the study of adsorption in HSE06 (starting from r2SCAN+rVV10's structures) predicts that the (11-20) facet of InZnAsSe [R3m] has a hybrid-DFT (HSE06) adsorption energy for *H of 0.51 eV.
r2SCAN+rVV10 predicts that InCdAsTe [R3m] has a volume per atom of 31.2 Å^3/atom.
the study of adsorption in HSE06 (starting from r2SCAN's structures) gives the (100) facet of α-Ga a hybrid-DFT (HSE06) adsorption energy for *O of 0.44 eV.
DFT (PBEsol) predicts that Zr2GeN [P63/mmc] has a volume per atom of 15.5 Å^3/atom.
DFT (r2SCAN) gives Ir2Y5O12 [C2/m] a shear modulus of 70 GPa and a tensile modulus of 183 GPa.
hybrid DFT (HSE06) predicts that BiIrS [P213] has a calculated minimum direct band gap of 1.76 eV and a calculated band-gap energy (incl. SOC) of 1.21 eV.
r2SCAN+rVV10 predicts that the (112) surface of Co4Be3Ge [P4/mmm] (no spin) has an E_surf of 2.97 J/m².
DFT (r2SCAN) gives a neutral nitrogen vacancy defect (Vac_N) in Hf4N5 [I4/m] (nitrogen chemical potential at its upper limit) an energy of formation of 3.74 eV.